Simulation summary

Crystal, Space group, Case, Theory, Remark, Result
monoclinic Al3B2P4As, Cm, -, PET-MAD-S 1.6 (machine-learned potential), -, Debye temperature from elastic constants 626.6 K
monoclinic CaMg3C6 (calcium magnesium carbide), Pm, -, GLLB-SC, -, reciprocal of the direction-averaged inverse hole effective mass 1.613 m0
hexagonal ScTaN2 (scandium tantalum nitride), P63/mmc, "(11-20) face, thickness t = 6.1 Å", DFT-r2SCAN, -, electron affinity 3.47 eV
orthorhombic WSSe, Pnnm, "Se_{W} (q = 0) center, relative to the pure elements, supercell of 24 atoms", rev-vdW-DF2, -, defect formation enthalpy ΔHf 5.47 eV
monoclinic Ba2ZnO2Cl2, C2/m, "Va_{Zn} (q = 0) center, relative to the pure elements, supercell of 28 atoms", MACE-MPA-0 (machine-learned potential), -, defect formation enthalpy ΔHf 3.36 eV
tetragonal MgZrN2 (magnesium zirconium nitride), I41/amd, "(1 0 1) face, thickness t = 12.0 Å", DFT (LDA), -, electron affinity 3.37 eV
tetragonal U2BiN2 (uranium bismuth nitride), I4/mmm, "(1 0 1) face, thickness t = 11.0 Å", DFT-PBEsol, -, mean NN distance 2.376 Å; film thickness t from the outermost nuclear positions 9.457 Å; smallest interatomic separation 2.100 Å
Hf2CoAu, P21/m, "(010) surface, 8.3 Å film", HSEsol, -, workfunction 4.05 eV
orthorhombic Pu2RuOsB8 (plutonium ruthenium osmium boride), Amm2, -, PET-OMat-S (machine-learned potential), not the ground state, G_Hill 173.6 GPa; Young's modulus (Voigt–Reuss–Hill average) 414.3 GPa; maximum zone-centre phonon frequency ω_max of the modelled cell 855.9 cm^-1; excess enthalpy over a mechanical mixture of Cmmm PuOsB4 and Cmmm PuRuB4 -1.406 meV atom⁻¹; Voigt-Reuss-Hill Poisson ratio ν_VRH 0.193; vL (polycrystal) 6.249 km/s
GaAlAsSb, P-4m2, "neutral As-on-Ga antisite, 32-atom cell, from the pure elements", r2SCAN+D3(BJ)-ATM, -, defect formation enthalpy ΔHf 1.88 eV
hexagonal YPtAs (yttrium platinum arsenide), P63/mmc, "As_{i} (q = 0) center, supercell size: 36 atoms", DFT-r2SCAN, -, average DOS within approximately ±0.4 eV of the Fermi level 0.241 states/eV per atom
orthorhombic intermetallic Sr4Pt3Ga, Pmm2, "Va_{Sr} (q = 0) center (next to 6 Pt), supercell size: 32 atoms", DFT-r2SCAN, -, "avg. 1NN radial relaxation around the defect (+ outward, − inward) 0.062 Å; maximum change in position of a host atom 0.266 Å"
(1 0 0)-oriented tetragonal YRh2B2C surface, I4/mmm, thickness t = 5.6 Å, DFT-r2SCAN, -, mean NN distance 1.883 Å; film thickness t from the outermost nuclear positions 3.778 Å; smallest interatomic separation 1.453 Å
monoclinic CoFCl, P21/m, "2D form, 2 ML", DFT-HSE06, -, highest spin moment of any atom 2.688 μ_B
Sn2Ge3SiN8, Imm2, "neutral Sn vacancy, 28-atom cell, from the pure elements", rVV10, doubtful: it includes the strain energy of another functional's geometry, defect formation enthalpy ΔHf 5.53 eV
(0 0 1)-oriented orthorhombic intermetallic Rh2Sn surface, Pnma, thickness t = 12.0 Å, DFT-HSE06, -, average DOS within approximately ±0.2 eV of the Fermi level 0.589 states/eV per atom
HfRh6Al5, C2/m, "neutral Hf-on-Al antisite (site 2 of 3), 36-atom cell, from the pure elements", PET-OMat-S (machine-learned potential), -, defect formation enthalpy ΔHf 0.64 eV
orthorhombic Ga2Al2PAs3, Amm2, -, mTASK, -, computed max. energy gap near EF 2.185 eV; computed energy of the lowest unoccupied state relative to the highest occupied state 2.185 eV
rutile-type SiO2, -, "As_{Si} center, substituted fraction x = 1/8", PBEsol+D3, -, computed energy of the lowest unoccupied state relative to the highest occupied state 0.000 eV
orthorhombic BaZnO2 (barium zinc oxide), Pna21, "(1 0 0) face, thickness t = 6.3 Å", GAM, doubtful: it includes the strain energy of another functional's geometry, γ_surf 0.32 J/m²
monoclinic Pb5S2I6, C2/m, "2D form, 2 ML", DFT-HSE06, -, CBM effective mass 0.37 m0
Zn8S3Se2Te3, Pm, "P substituting for Se (site 2 of 2), 1 in 4", vdW-DF, doubtful: it includes the strain energy of another functional's geometry, ΔE_sub 1.53 eV
cubic Ca3PBr3, Pm-3m, "Cu_{Ca} center, with 4.76% copper", DFT-r2SCAN, doubtful: the result may have an error that comes from the set-up or the analysis, ⟨d⟩ from the doped site to its 6 NNs 2.857 Å
Cr4AgZnS8, F-43m, "V substituting for Cr, 25% V", DFT-HSE06, -, net μ_spin per cell 10 μ_B; highest spin moment of any atom 2.912 μ_B